Computed values

- Si0.5Ge0.5(100)-(2×1), with one H on each dimer atom, reaction Si-H* + MoF6 → Si-F* + MoHF5, 1.22 nm² cell: r2SCAN+rVV10 (remark: one random arrangement of the alloy) Si–F separation at the saddle point for the bond that forms 2.14 Å, Mo–H separation at the saddle point for the bond that forms 1.90 Å, d_TS(Si–H) of the bond cleaved in the reaction 1.57 Å, d_TS(Mo–F) of the bond cleaved in the reaction 2.01 Å, TS imaginary frequency (lower bound) 163 cm-1, ZPE correction to the transition-state energy, relative to the separated reactants 0.03 eV